| crystal | symmetry | system | theory | remark | result |
|---|---|---|---|---|---|
| ZrSi$_2$ | Cmcm, no. 63 | cadmium interstitial defect (Cd$_\text{i}$) | RPBE on r²SCAN geometries | not checked against measurements; it pushes an atom of Si off its site | solution energy of Cd relative to bulk Cd 3.83 eV |
| amorphous oxide of In and Ga in the atomic ratio 1:5 | - | O atom (bonded to 3 Ga; 3.25 Å from the defect) at an O vacancy (charge +2; the missing O was bonded to 3 Ga; nearest metals Ga at 1.8 Å, Ga at 1.9 Å, Ga at 3.3 Å, Ga at 3.5 Å and Ga at 3.6 Å) | HSE06 on r²SCAN geometries | such values missed their lab check; a learned potential made the glass; includes a lasting rearrangement of the glass | ¹⁷O quadrupolar coupling constant C_Q 7.57 MHz |
| shorted parallel-plate capacitor made of (0001)-oriented WZ Al$_{0.67}$Sc$_{0.33}$N and (111)-oriented, titanium-terminated TiN electrodes | - | 8 cation planes thick, ordered alloy with zigzag chains of the rarer cation, rock-salt TiN strained to fit the film, abrupt single-domain model, with W in place of the metal of the electrode's first plane at its top interface | PBEsol on r²SCAN+rVV10 geometries | not checked against measurements; the electrode is strained by up to 5.6%; an electrode reconstructed; such voltages were far off in lab checks, mostly with the wrong sign | top-minus-bottom electron barrier asymmetry at D = 0, expressed as a voltage -0.10 V |
| amorphous AlOF | - | ligand transfer F* + AlH(CH3)2 → H* + AlF(CH3)2, which hands H to a top Al atom (originally bonded to 4 F and 2 O), 1.39 nm² cell | ωB97M-V//r²SCAN+rVV10 | not checked against measurements; one site of one small amorphous model; the ligand ends on another atom; the starting site has a lower form | ΔE from the most strongly bound state found to the isolated products 2.27 eV |
| monoclinic ZrO2 | P21/c | Cl on O's site next to F on O's site, charge -1, spin 1/2, on the O site with 3 Zr at a mean 2.09 Å and the O site with 3 Zr at a mean 2.09 Å, about C1 symmetry, nucleus: Zr with 7 O at 2.06 to 2.29 Å, 3.26 Å from the atom with the most spin | r²SCAN on HSE06 geometries | hardly checked against measurements for such a metal; this charge is never the stable one; much of the isotropic part may be the PAW potential's error; the isotropic part is numerically unsure by about 3 MHz; the orbital term is left out, and may be large; the isotropic part lacks core polarization; in a test radical the isotropic part was over 25% off the all-electron value | isotropic ⁹¹Zr HFCC 15.6 MHz |
| Ta2C | P-3m1 | Ir migration by the interstitial mechanism | r2SCAN | not checked against measurements | activation energy for migration within the (001) plane 3.69 eV; upper limit on the migration energy for diffusion in all three dimensions 3.88 eV; solution energy at the highest saddle point, relative to bulk Ir 9.13 eV |
| monoclinic Hf$_{0.5}$Zr$_{0.5}$O$_2$ (P21/c) with 3.12% of its metal sites occupied by Si and 3.12% of its O sites empty, the vacancies being uncompensated | - | stress-free, one quasi-random Zr16Hf15SiO62 cell | r2SCAN | not checked against measurements | relative energy with respect to the ferroelectric Pca2_1 phase -36.2 meV per formula unit |
| added carbon atom in amorphous TiN | - | mean over cells | r²SCAN on a learned potential's geometries | a learned potential made the glass; too high, as those sites weren't relaxed in DFT | median ΔE of the other sites relative to the lowest-energy site 3.28 eV |
| aminated monoclinic HfO$_2$(001) with 3.8 × 10¹⁴ cm⁻² bridging NH$_2$ and 3.8 × 10¹⁴ cm⁻² bridging OH | - | surface Hf atom (bonded to 6 O and N, and to F of the adsorbate; 1.5 Å below the adsorbate-free surface's top heavy atom) beside intact adsorbed BF3, coverage 0.95 per nm² | r²SCAN ΔSCF on r²SCAN+rVV10 geometries | its lab check passed, but had no case like this; the surface is metastable, as it has a lower form; less sure for a transition metal in a compound | Hf 4f7/2 CLS relative to the substrate component 0.38 eV; Hf 4f7/2 XPS shift due to initial-state effects, measured from the substrate's own peak 0.27 eV; final-state contribution to the Hf 4f7/2 core-level shift relative to the substrate peak 0.11 eV |
| BH(ads) on Ir(100) | - | 1.19 nm² cell | rev-vdW-DF2 | - | φ (coverage 7.6 nm⁻²) 6.00 eV; average Bader charge per adsorbate at a coverage of 7.6 nm⁻² 0.19 e; φ (coverage 10.1 nm⁻²) 6.12 eV; average Bader charge per adsorbate at a coverage of 10.1 nm⁻² 0.22 e; φ (coverage 13.4 nm⁻²) 6.24 eV; average Bader charge per adsorbate at a coverage of 13.4 nm⁻² 0.25 e |
| the reaction SiH3CH3* → CH3* + SiH3* on Co/Si-terminated CoSi(100) precovered with 3.4 CH2CHCH2 per nm² | - | 1.17 nm² cell | r²SCAN+rVV10//rev-vdW-DF2 | the same calculation in rev-vdW-DF2 missed its lab check on clean surfaces' barriers; the layer rearranges into a higher form than its reference, and a lower one may exist; the slab's lower magnetic state isn't used; the clean surface's value is doubtful | coverage-induced shift of the transition-state energy from its clean-surface value, both relative to the gas phase 0.68 eV |
| Pd$_2$Si | P$\bar{6}$2m, no. 189 | indium diffusion via vacancies, on Pd's site, paired with a vacancy of Pd, rich limits set by the pure elements or spontaneous vacancies, ignoring other compounds | RPBE on r²SCAN geometries | the same calculation in r2SCAN missed its lab check; diffusion in real samples may be far faster | activation energy for diffusion including vacancy formation in the palladium-rich limit 2.33 eV; activation energy for diffusion including vacancy formation in the silicon-rich limit 1.33 eV |